First-principles data

RPBE + transition-state theory with a kT/h prefactor run on a regular Al-O bond near the interface of amorphous Al2O3 on amorphous In3GaZn2O8, 2.8 Å into the amorphous Al2O3 from interface 2, total charge 0, reaction: Al-O + H2O → Al-OH + H-O (remark: one path at one site in one model; the bonds that change differ from those named; may include a change elsewhere in the stack; not checked against measurements) finished: base-10 logarithm of the zero-point-corrected forward rate in s⁻¹ at 125 °C = 5.7, base-10 logarithm of the zero-point-corrected forward rate in s⁻¹ at 400 °C = 8.8